Crystal  Symmetry  Case  Functional  Remark  Result
cubic InP  #216  nearest-neighbor N(P)–O(P) pair, charge -1, C1 but nearly Cs symmetry, local vibrational mode: the 5th highest of 5  r²SCAN  -  harmonic ¹⁴N → ¹⁵N isotope shift for the defect N atom -9.1 cm^-1
β-Si3N4(0001) with 6.0 NH2/nm² and 6.0 NH/nm²  -  band of the antisymmetric Si-N stretch of NH bonded to two Si (one mode per cell) at the reacting site after the step N-H* + SiH3(NiPr2) → N-SiH3* + HNiPr2, simulation cell of 1.5 nm²  rev-vdW-DF2  such values missed their lab check in r2SCAN+rVV10; the product may have lower forms  ω_harm 933 cm^-1
abstraction reaction NbF5 + GeH3 → NbF4 + GeH3F in the gas phase  -  -  ωB97M-V//ωB97X-D3(BJ)  -  Eckart tunneling correction factor for the highest transition state at 100 °C 1; Eckart tunneling correction factor for the highest transition state at 200 °C 1; Eckart tunneling correction factor for the highest transition state at 300 °C 1; Eckart tunneling correction factor for the highest transition state at 400 °C 1
the reaction RuCl2(CO)3* + H* → RuCl(CO)3* + HCl* on Ru/Si-terminated CsCl-type RuSi(110) precovered with 10.3 H per nm²  -  0.97 nm² cell  harmonic transition-state theory on optB88-vdW//rev-vdW-DF2  the same calculation in rev-vdW-DF2 missed its lab check on clean surfaces' barriers; an adsorbed state may be short-lived; may be too fast, as any rise to the separated fragments isn't counted  log10 of the forward reaction rate per site in s⁻¹ at unit coverages and 200 °C 0.6; log10 of the forward reaction rate per site in s⁻¹ at unit coverages and 300 °C 2.8; log10 of the forward reaction rate per site in s⁻¹ at unit coverages and 400 °C 4.4
fluorinated monoclinic HfO2(001), with 7.6 bridging F per nm²  -  Si atom (bonded to 4 H) of intact adsorbed SiH4, coverage 0.95 per nm²  r2SCAN on r2SCAN+rVV10 geometries  one of several forms of this termination; the surface is metastable, as it has a lower form  ground-state Bader charge of Si 2.60 e; final-state Bader charge of Si, including the core-hole charge 1.77 e; Bader electrons gained by the adsorbate upon core-hole creation (overestimates the charge transfer) 0.12
fluorinated monoclinic ZrO2(-111), with 18.0 F per nm²  -  ligand transfer F* + AlCl(CH3)2 → Cl* + AlF(CH3)2, which hands Cl to a top Zr atom (originally bonded to 5 F and 3 O; already with 2 Cl in place of as many F), 1.33 nm² cell  r2SCAN+rVV10  not checked against measurements; the ligand ends on another atom; the starting surface has a lower form; the surface is metastable, as it has a lower form  reaction energy from the separated reactants to the separated products 0.15 eV; E_des(product) 1.17 eV
Ge(110) with adsorbed H covering the rest of the surface  -  band of the scissor of BH2 bonded to two Ge (one mode per cell) at the reacting site after the step B2H6(g) → BH3* + BH3(g) (at two bonded surface atoms (bare Ge and bare Ge)), simulation cell of 1.4 nm²  rev-vdW-DF2  the product may have lower forms  ω_harm 1027 cm^-1
bare tetragonal SrTiO3(001), TiO2-ended  -  ordered monolayer of the thiol C10H5F17S (R-SH → RS* + H*, R = 1H,1H,2H,2H-perfluorodecyl, H* on a surface anion), molecular coverage 1.65 nm⁻², 1 per periodic cell  rev-vdW-DF2  this kind of calculation missed its lab check; such tilts were far too large  angle between the chain axis and the surface normal 65 degrees
HfSiO4  I41/amd  Al on Si's site next to Si on Hf's site, charge -1, atom: Si with 5 O at 1.70 to 1.91 Å and 1 Si at 2.55 Å, part of the defect  r2SCAN ΔSCF  such values missed their lab check; the frozen core may make Si's shifts 10 to 20% too large  ΔBE(Si 2p) vs. defect-free bulk 1.78 eV; Si 2p initial-state CLS vs. defect-free bulk 2.07 eV; ΔEB(Si 2p) due to final-state effects (vs. the pristine host) -0.29 eV
the reaction Rh(CH2CHCH2)(CO)2* + O* → Rh(CH2CHCH)(CO)2* + OH* on Rh(100)  -  -  r2SCAN+rVV10//rev-vdW-DF2  the same calculation in rev-vdW-DF2 missed its lab check  reaction barrier referenced to the separately adsorbed reactants 0.93 eV
interstitial H near the interface of amorphous Al2O3 on ZnO(11-20)  -  host a-Al2O3, depth from interface 1: 1.9 Å, bonded neighbors: 1 O at q = +1, 1 Al at q = -1  r²SCAN  one site in one model; shallow levels aren't counted  charge state with the lowest formation energy at every Fermi level in the ZnO gap 1 e
Mo(OH)Cl4* + H* → MoCl4* + H2O* on Si-terminated Mo5Si3(110)  -  -  harmonic transition-state theory on optB88-vdW//rev-vdW-DF2  the same calculation in rev-vdW-DF2 missed its lab check on barriers; a bond is so stretched that an adsorbate may be little more than its pieces; the barrier may be far too high, as the path may not begin at the reactant's lowest pose; only an estimate, as no saddle converged; further bonds break past the saddle  log10 of the reverse rate constant in s⁻¹ at 300 °C, per site at unit coverages 3.9